Computed values

r2SCAN meta-GGA run on LaCa₃Si₈ in P4̄m2 finished: mean atomic volume = 20.9 Å3/atom
DFT (PBE) run on InBaAs in P3m1 (remark: without LO-TO splitting) finished: highest optical phonon frequency at Γ = 151 cm^-1
PET-OMAD-S+D3(BJ) (machine-learned potential) run on VNaSeS in P6̄m2 finished: enthalpy of formation = -1.09 eV atom⁻¹
HSE06@PBE run on α-Zn₃P₂, under biaxial strain of +2% in the (001) plane finished: calculated electronic band gap = 0.55 eV [experiment: unstrained Zn3P2 (P42/nmc): band gap = 1.5 eV]
DFT (PBEsol) run on In₂O₃ in C2/m, uniaxial strain ∥ [001]: +1%, transverse dimensions constant finished: avg. NN distance rNN = 2.098 Å, shortest In nearest-neighbour distance = 2.065 Å, distance from indium to the furthest atom in its first coordination sphere = 2.322 Å
DFT (PBEsol) run on LaYSi₂O₇ in C2 finished: effective mass of electrons = 0.55 m0
DFT (PBE) run on Pb₂RbAsBr₂ in P6̄m2 finished: modulus of rigidity (Hill average) = 11.99 GPa, Hill-averaged Young's modulus = 31.15 GPa, elastic constant C11 = 37.14 GPa, elastic constant C12 = 19.88 GPa, elastic constant C13 = 17.18 GPa, elastic constant C33 = 51.71 GPa
r2SCAN meta-GGA run on NbHfSi₂C₄ in P3m1 finished: calculated electronic band gap = 0.00 eV